DFT results

Task: estimate the LDA (VWN) result for a two-dimensional structure of boron nitride.
Answer: theoretical band gap 4.56 eV

Q: What does PBE give for a sheet of Zr2Se3S (+3% biaxial strain in its plane)?
A: The theoretical band gap is 0.79 eV.

Q: What does vdW-DF-C09 give for Li₇Pb₂ (Cmmm, orthorhombic)?
A: The theoretical band gap is 0.00 eV.

Q: What does PBE0@PBE give for LiSr₃NbO₆ (R-3c, rhombohedral)?
A: The theoretical band gap is 5.96 eV.